First-principles data

compound  space group  system  method  remark  result
clean Si(001)-2×1, calculated in a cell of four dimers  -  reaction SiH2Cl2(g) → SiHCl2* + H* (dissociative adsorption) at the two atoms of one dimer (bare Si and bare Si), 1.18 nm² cell  transition-state theory on rev-vdW-DF2//r²SCAN+rVV10  r2SCAN+rVV10 missed its lab check on barriers; a barrierless path may exist  lg(r/s⁻¹) per free surface site, gas → TS, 1 Torr, 400 °C 1.5; lg(r/s⁻¹) per free surface site, gas → TS, 1 Torr, 600 °C 1.6; lg(r/s⁻¹) per free surface site, gas → TS, 1 Torr, 800 °C 1.7; lg(r/s⁻¹) per free surface site, gas → TS, 1 Torr, 1000 °C 1.8; lg(k/s⁻¹), adsorbed state → TS, at 400 °C 9.8; lg(k/s⁻¹), adsorbed state → TS, at 600 °C 10.4
S at the (11-21)[1-100] symmetric tilt grain boundary of hcp Ru  -  substituting for Ru 1.9 Å from the boundary plane, one solute atom per 0.84 nm²  DFT (r2SCAN)  this method missed its lab check  segregation energy from substitutional solution in bulk ruthenium (negative when the solute is bound) -1.05 eV
wurtzite GaN  -  Ru substituting for Ga (RuGa), net spin 1 μB at charge 0 and 2 μB at charge -1, in a metastable form at charge -1  DFT (r2SCAN)  the carrier changes its orbital on the way; one charge would lose its carrier to a band; such barriers missed their lab check, and real ones can be far lower  classical barrier to electron trapping by the defect in charge state 0, from configuration-coordinate curves 0.28 eV; nonradiative electron capture barrier in the Marcus approximation, charge state 0 before capture 0.27 eV; Marcus barrier for valence-band hole capture by the -1 charge state 1.91 eV
non-crystalline In–Ga–Zn oxide with [In]:[Ga]:[Zn] = 1:1:2  -  In atom (neighbours O at 2.12, 2.13, 2.15 and 2.28 Å; nearest metal Zn at 3.02 Å; 3.48 Å from the defect) with the most spin in its sphere at an O vacancy holding one H (charge 0; as H on metal; the missing O was bonded to 1 In, 1 Ga and 2 Zn; nearest metals Zn at 1.9 Å, Ga at 2.0 Å, In at 2.1 Å, Zn at 2.3 Å and Zn at 3.4 Å)  HSE06 on r²SCAN geometries  not checked against measurements; a learned potential made the glass; it may ionize in a larger cell; this method's Ga and In couplings were 30 to 70% too small in two measured radicals; the isotropic part lacks core polarization; this form is never the stable one in HSE06  isotropic hyperfine constant A_iso of ¹¹⁵In 2592 MHz; A_min(¹¹⁵In) (hyperfine principal value of smallest magnitude) 2530 MHz; ¹¹⁵In hyperfine coupling tensor principal component (intermediate in magnitude) 2534 MHz; ¹¹⁵In hyperfine coupling tensor principal component (largest in magnitude) 2712 MHz
Ta(NtBu)(NEt2)3 adsorbed on fluorinated wurtzite ZnO(10-10), with 11.9 F per nm²  -  coverage 0.50 per nm², intact  r²SCAN+rVV10  not checked against measurements; the surface is metastable, as it has a lower form; a bond of the surface opens  adsorption energy, negative when adsorption is favourable -2.56 eV
wurtzite AlN  -  H substituting for N (HN), charge -1, 1 unpaired electron, H relaxed off the site, like an interstitial beside a vacancy, no free-carrier scattering, 1e20 defects/cm³, averaged over directions  HSE06 (partly with r²SCAN force constants) + T-matrix and Boltzmann transport  the same calculation in r2SCAN missed its lab check on dopants that give free carriers; the defect's scattering is probably a little low; leaves out scattering by the defect's spin or reorientation; the change in the bonds probably reaches beyond the atoms calculated; from a small supercell, whose images affect the defect strongly; rough, as a distortion around the defect is nearly unstable  κ_L (300 K, boundary MFP 20 nm) 26.1 W/(m·K); κ_L (300 K, boundary MFP 100 nm) 48.2 W/(m·K); κ_L (300 K, boundary MFP 1000 nm) 68.6 W/(m·K)
gaseous BiMe3  -  name: trimethylbismuth  ωB97X-D3(BJ)  -  zero-point energy 2.948 eV
an isolated pair of neutral Cd and Sb atoms  -  lowest electronic state found, classical scattering by the repulsive part of the potential, by centre-of-mass energy  scalar-relativistic CCSD(T)  not checked against measurements  diffusion cross-section Q⁽¹⁾ at E = 100 eV 5.44 Å²; diffusion cross-section Q⁽¹⁾ at E = 300 eV 3.59 Å²
bare (100)-oriented TiN relative to amorphous Si3N4 with surface group densities of 4.3 nm⁻² for NH2 and 4.3 nm⁻² for NH  -  initial uptake of (1-ethyl-1,4-cyclohexadiene)(ethylbenzene)ruthenium after the inhibitor aniline (100 Pa; a full layer wherever it stays), precursor at 10 Pa  transition-state theory on rev-vdW-DF2//r²SCAN+rVV10 (no better than guessing on published processes)  this method missed its lab check on sticking probabilities; first steps on ideal surfaces, not a film's selectivity; one patch of a glass that a learned potential made; the limits are for a further step that takes 1 s or no time; the slab has a lower form; this approach missed its lab check on selectivity; uptake on Si3N4 is rough; uptake on TiN(100) is rough  log₁₀ of uptake rate on TiN(100) over Si3N4 (lower limit, 150 °C) -58.1; log₁₀ of uptake rate on TiN(100) over Si3N4 (lower limit, 250 °C) -46.8; log₁₀ of uptake rate on TiN(100) over Si3N4 (lower limit, 350 °C) -39.1; upper limit of lg(R_TiN(100)/R_Si3N4) at T = 150 °C -52.1; upper limit of lg(R_TiN(100)/R_Si3N4) at T = 250 °C -42.6; upper limit of lg(R_TiN(100)/R_Si3N4) at T = 350 °C -36.1
neutral aqueous hydrolysis of the Si–N linkage in a Si(NHSiH3)(OSiH3)(OH)-NHSiH3 cluster representing silicon oxynitride  -  3 further explicit waters, in pure water, associative path  ωB97M-V/C-PCM//B3LYP-D4  this method missed its lab check; the change with temperature is unreliable; ωB97M-V's Si-N barriers are far below those from measured etch rates  log10 of the pseudo-first-order Eyring rate constant per bond in s⁻¹ at 80 °C in pure water -2.8; log10 of the pseudo-first-order Eyring rate constant per bond in s⁻¹ at 160 °C in pure water -2.0
bare C54-TiSi2(001)  -  etch step NF3(g) → 3 F (each on 1 Ti) + N (on 2 Si and 1 Ti) (NF3 breaking its N-F bond), 1.57 nm² cell  RPBE//r²SCAN+rVV10  not checked against measurements; other bonds change too; the surface is metastable, as it has a lower form  reaction energy relative to the separated reactants -11.71 eV
amorphous InGaZnO4 with 6.9 OH per nm²  -  surface O atom (bonded to H and Ga, and to Si of the adsorbate; donating an H bond to O; 0.2 Å above the adsorbate-free surface's top heavy atom) beside intact adsorbed trisilylamine, coverage 0.86 per nm²  HSE06 ΔSCF on r²SCAN+rVV10 geometries  its lab check passed, but had no case like this; one small patch, and a learned potential made the glass; the surface is metastable, as it has a lower form; at best metastable, as a reacted form is lower  O 1s binding energy (referenced to the vacuum level of the adsorbate-free surface, calibrated to one measured line) 536.93 eV; O 1s binding energy shift relative to the substrate peak 2.39 eV
gaseous MgEt(OH)⁻  -  doublet, anion of: ethyl(hydroxo)magnesium  ωB97X-D3(BJ)  -  Mg–C distance (center to ligand) 2.150 Å; d(Mg–O) 1.876 Å; C–Mg–O angle 124 degrees
otherwise H-terminated Si0.75Ge0.25(001)-(2×1)  -  reaction SiHCl3(g) → SiHCl2* + Cl* (dissociative adsorption) at the two atoms of one dimer (bare Si and bare Si), 2.41 nm² cell  r²SCAN+rVV10  this method missed its lab check on barriers; one random arrangement of the alloy  energy barrier measured from the adsorbed state 0.19 eV; E_TS − E(separated reactants) -0.16 eV; backward reaction barrier 2.28 eV; maximum uphill energy along the reaction pathway, from any state to any later one 0.19 eV
RhAl  Pm-3m, cubic  F at an interstitial site (F_i), most stable site, F next to 2 Al, F taken from HF with release of H2  RPBE on rescaled r²SCAN geometries  not checked against measurements  solution energy E_sol excluding zero-point energy 3.83 eV; impurity solution energy after r2SCAN zero-point correction 3.78 eV
free-standing 2H-WSe2 monolayer with O at the Se site  -  -  rev-vdW-DF2  a lower bound, as the guest's own compounds aren't counted; not checked against measurements  formation energy of the neutral defect under W-rich conditions, with μ_O referenced to O2 gas -2.58 eV; formation energy of the neutral defect under Se-rich conditions, with μ_O referenced to O2 gas -1.84 eV